Calculated properties

* Co3GaAl2 (P4/mmm): r²SCAN optical reflectance for 589 nm light 48.88 %, 589 nm refractive index 2.684, absorption index k at 589 nm 2.725, 193 nm refractive index 2.644, absorption index k at 193 nm 2.208
* Rh2Pd3Pt3 (#21): MGGAC optical reflectance for 589 nm light 78.97 %, 589 nm refractive index 2.035, absorption index k at 589 nm 5.431, 193 nm refractive index 0.874, absorption index k at 193 nm 1.663
* Ti4AgAl5 (P4/mmm), +2.4% uniaxial strain along [001]: GGA-PBEsol optical reflectance for 589 nm light 52.03 %, 589 nm refractive index 3.288, absorption index k at 589 nm 3.005, 193 nm refractive index 1.222, absorption index k at 193 nm 2.586
* AlSn2TaO6 (#225): r²SCAN optical reflectance for 589 nm light 23.78 %, 589 nm refractive index 2.904, 193 nm refractive index 1.598, absorption index k at 193 nm 2.291
* AlB3N3P (#38): r²SCAN (remark: doubtful) optical reflectance for 589 nm light 11.40 %, 589 nm refractive index 1.930, absorption index k at 589 nm 0.358
* Hf3Au5 (#123): r²SCAN optical reflectance for 589 nm light 46.89 %, 589 nm refractive index 3.366, absorption index k at 589 nm 2.507, 193 nm refractive index 1.827, absorption index k at 193 nm 2.535
* Cu2C2N2SeO (#156): r²SCAN optical reflectance for 589 nm light 14.43 %, 589 nm refractive index 2.224, absorption index k at 589 nm 0.040, 193 nm refractive index 1.532, absorption index k at 193 nm 0.722
* BaYPt4 (F-43m): GGA-PBEsol optical reflectance for 589 nm light 58.92 %, 589 nm refractive index 2.925, absorption index k at 589 nm 3.616, 193 nm refractive index 2.007, absorption index k at 193 nm 1.895